First-principles data

hybrid DFT (HSE06) run on P on In's site near the interface of Al2O3 on In-terminated InP(001), 8.6 Å into the InP from interface 2, the lower cation-terminated (001) face of InP against Al2O3, at a site bonded to 4 P (remark: one site in one model; one charge is only metastable; this method missed its lab check) finished: vertical charge transition level above the InP VBM (charge -1 → 0) = 1.35 eV, Franck-Condon relaxation energy in charge state 0 after the vertical transition from -1 = 0.36 eV, ΔQ = (Σ mi ΔR_i²)^½ between charge states 0 and -1 = 3.0 amu^½ Å
harmonic transition-state theory on optB88-vdW//rev-vdW-DF2 run on CH3CH2I* → C2H5* + I* on Mo(110) precovered with 10.7 F/nm², 1.12 nm² cell (remark: the same calculation in rev-vdW-DF2 missed its lab check on clean surfaces' barriers; the layer has a lower arrangement that the search missed; the layer rearranges into a higher form than its reference, and a lower one may exist; any barrier to entering the layer is left out; further bonds break past the saddle) finished: log10 of the reactive sticking probability at 300 °C, assuming no blocking by the layer = 0.0
r2SCAN+rVV10 run on anatase TiO2 with 1 In for Ti and 1 Sb for Ti in 16 formula units, lowest arrangement found, stress-free, space group P1, the ideal anatase cell's axes a ≤ b (remark: not checked against measurements; functionals disagree on whether it's polar; includes local shifts around the defects) finished: average Ti polar off-centering along a = 0.005 Å, mean Ti polar displacement ⟨ub⟩ = 0.003 Å, average polar displacement of Ti along c = 0.002 Å
G0W0@ωB97X-D3(BJ)//ωB97X-D3(BJ) run on gaseous HfCp2H2, name: bis(cyclopentadienyl)dihydridohafnium (remark: not checked against measurements) finished: binding energy of occupied level 7, counted from the highest, with levels of like energy grouped = 13.1 eV, binding energy of occupied level 8, counted from the highest, with levels of like energy grouped = 13.3 eV, binding energy of occupied level 9, counted from the highest, with levels of like energy grouped = 14.0 eV, binding energy of occupied level 10, counted from the highest, with levels of like energy grouped = 14.2 eV, binding energy of occupied level 11, counted from the highest, with levels of like energy grouped = 17.7 eV, binding energy of occupied level 12, counted from the highest, with levels of like energy grouped = 18.2 eV
RPBE//rev-vdW-DF2 run on the reaction NiCp(NO)(g) + 5 HCOOH(g) → Ni(s) + 10 CO(g) + 15/2 H2(g) + NO(g) (remark: this method missed its lab check, putting depositions too far uphill) finished: ZPE-uncorrected reaction energy (electronic energies only) = 11.00 eV, free energy change of the reaction at 200 °C, 1 bar of each gas = 0.63 eV, free energy change of the reaction at 300 °C, 1 bar of each gas = -1.11 eV, free energy change of the reaction at 400 °C, 1 bar of each gas = -2.86 eV
PBEsol ΔSCF on r2SCAN+rVV10 geometries run on bare In0.5Ga0.5As(110), Cl atom (bonded to Ga of the surface) of reacted Si2Cl6 (split into Cl5Si2 (on As) and Cl (on Ga)), coverage 0.69 per nm² (remark: its lab check passed, but had no case like this; the alloy is an ordered stand-in; other products may be lower) finished: EB(Cl 2p3/2) (adsorbate-free surface E_vac = 0, calibrated to one experimental line) = 202.82 eV
DFT (PBEsol) run on single Cu adatom on the Ta(110) surface alloy with 25 at.% Mn in the outermost layer (remark: the clean slab's structure differs between functionals; the added element's arrangement is assumed) finished: ΔE for adatom–surface atom exchange = 0.797 eV
r2SCAN-D4//ωB97X-D3(BJ) run on TaCl4 + NiPr2 dissociation channel of the isolated TaCl4(NiPr2) molecule (remark: not checked against measurements) finished: bond cleavage energy at 0 K = 3.14 eV